First-principles data

| compound | case | functional | remark | ΔE_seg (reference: same defect in bulk CuAl₂, negative = segregation favored) [eV] |
|---|---|---|---|---|
| diffusion of the pair of substitutional Mg and a vacancy on Cu sites along the Σ5 (310)[001] symmetric tilt grain boundary in θ-CuAl2 | - | PBEsol | not checked against measurements; the defect's lowest form includes an antisite, and might come apart | -0.49 |
| diffusion of the interstitial N along the coincidence interface of Al-terminated θ-CuAl2(001) with two sheets of graphene | near-coincidence match of 3:20 surface cells, in-plane rotation 15°, misfit accommodated by straining graphene 3.5% and -0.4% | rev-vdW-DF2 | the same calculation in r2SCAN missed its lab check; an idealized interface | 0.20 |